r2SCAN predicts that Sc4AsS2 [Cmcm] has a shear modulus G of 50 GPa and a Young's modulus (Y) of 129 GPa.

r²SCAN, against HSE06's band edges gives the nitrogen interstitial in ordered AgGaSe$_{1.5}$S$_{0.5}$ [C2] a donor level below the CBM of 1.16 eV, an energy of the defect's acceptor level (E$_{VBM}$ = 0) of 1.60 eV and an energy separation between the deepest defect level and the nearest band edge of 0.48 eV.

HSE06 gives Ag16Ge7O20(PO4) [P1] an atomic volume of 14.7 Å³/atom.

band alignment in G0W0 (on r²SCAN's bands) predicts that the (011) surface of Ba3Si2B6O16 [P-1] has an IP (G0W0, most stable surface) of 8.83 eV and a depth of the G0W0 quasiparticle conduction band edge below the vacuum level of 0.07 eV.

RPBE gives the (310) surface of Pd6Au2Al [C2/m] (remark: on (310), nearest to Al and Pd) an E$_a$(O$_2$(g) dissociative adsorption, RPBE) of 0.05 eV.

r2SCAN gives Ag7Ga [P4/mmm] a shear modulus G of 26 GPa and a Young's modulus (Y) of 73 GPa.

r²SCAN+rVV10 predicts that orthorhombic CaSnO$_3$ has a B$_0$ of 170 GPa. As measured, it has a bulk modulus of 163 GPa (GdFeO3-type perovskite, isothermal, from high-pressure compression).

r2SCAN predicts that VFeAs2 [Pbcn] has a max. atomic moment of 2.38 μB, a saturation magnetic polarisation J$_s$ of 0.00 T, an abs((N_↑ − N_↓)/(N_↑ + N_↓)) at E$_F$ of 0.00 % and a FM stabilisation energy against the most favourable competing order of -47 meV per magnetic atom.